When LaAu2Sb (Pmmn) is calculated with r2SCAN meta-GGA, the Au NQCC (absolute value) is 234 MHz and the position of the highest-frequency peak in the gold NQR spectrum is 122 MHz.
When the Sc-Pt-Au compound Sc$_2$PtAu (P4/mmm, tetragonal) is calculated with r2SCAN meta-GGA, the Au NQCC (absolute value) is 4.74 MHz and the position of the highest-frequency peak in the gold NQR spectrum is 2.37 MHz.
When Ba$_2$IrO$_4$ (barium iridium oxide) (I4$_1$/acd, tetragonal) is calculated with r2SCAN meta-GGA, the Ir NQCC (absolute value) is 244 MHz and the position of the highest-frequency peak in the iridium NQR spectrum is 122 MHz.
When the Sc-Ir-Ga compound Sc$_3$Ir$_2$Ga$_3$ (P$\bar{6}$2m, hexagonal) is calculated with r2SCAN meta-GGA, the Ir NQCC (absolute value) is 494 MHz and the position of the highest-frequency peak in the iridium NQR spectrum is 247 MHz.
When La5CoIrAu2 (Cmc21) is calculated with r2SCAN meta-GGA, the Ir NQCC (absolute value) is 176 MHz and the position of the highest-frequency peak in the iridium NQR spectrum is 95.9 MHz.
We ran r2SCAN meta-GGA on La2CeAu2Zn2Si4 (Immm) and found that its Au NQCC (absolute value) is 393 MHz and its position of the highest-frequency peak in the gold NQR spectrum is 198 MHz.
We ran r2SCAN+rVV10 on HgCuSI (Pna2$_1$, orthorhombic) and found that its Hg NQCC (absolute value) is 524 MHz and its position of the highest-frequency peak in the mercury NQR spectrum is 263 MHz.
We ran r2SCAN meta-GGA on the Ti-Rh-Pd-Au compound TiRhPdAu (Pmmm, orthorhombic) and found that its Au NQCC (absolute value) is 122 MHz and its position of the highest-frequency peak in the gold NQR spectrum is 69.0 MHz.
We ran r2SCAN meta-GGA on the Sc-Au compound ScAu (Pnma, orthorhombic) and found that its Au NQCC (absolute value) is 290 MHz and its position of the highest-frequency peak in the gold NQR spectrum is 155 MHz.
When RbAuH$_4$ (rubidium gold hydride) (C2/c, monoclinic) is calculated with r2SCAN meta-GGA, the Au NQCC (absolute value) is 1276 MHz and the position of the highest-frequency peak in the gold NQR spectrum is 638 MHz.
We ran r2SCAN meta-GGA on the La-Ir-Zn compound LaIr$_2$Zn$_5$ (Immm, orthorhombic) and found that its Ir NQCC (absolute value) is 109 MHz and its position of the highest-frequency peak in the iridium NQR spectrum is 57.3 MHz.
We ran r2SCAN meta-GGA on Sr4GeSb (C2/c) and found that its Sb NQCC (absolute value) is 87.3 MHz and its position of the highest-frequency peak in the antimony NQR spectrum is 23.5 MHz.
When the Zr-Ir-Pt-Al compound Zr$_3$Ir$_2$PtAl$_3$ (P$\bar{6}$2m, hexagonal) is calculated with r2SCAN meta-GGA, the Ir NQCC (absolute value) is 885 MHz, the position of the highest-frequency peak in the iridium NQR spectrum is 442 MHz, the Pt-site V$_{zz}$ is 20.8 ×10²¹ V/m² and the η of the EFG at Pt is 0.00.
We ran r2SCAN+rVV10 on rubidium mercury tin telluride (Rb2HgSnTe4) (I-42m) and found that its Hg NQCC (absolute value) is 53.9 MHz and its position of the highest-frequency peak in the mercury NQR spectrum is 26.9 MHz.
When the Sr-Ag-Au compound SrAg$_4$Au$_2$ (Cmmm, orthorhombic) is calculated with r2SCAN meta-GGA, the Au NQCC (absolute value) is 424 MHz and the position of the highest-frequency peak in the gold NQR spectrum is 212 MHz.
We ran r2SCAN meta-GGA on Ni$_2$IrSb$_6$ (nickel iridium antimonide) (P$\bar{3}$1m, trigonal) and found that its Ir NQCC (absolute value) is 78.9 MHz and its position of the highest-frequency peak in the iridium NQR spectrum is 39.4 MHz.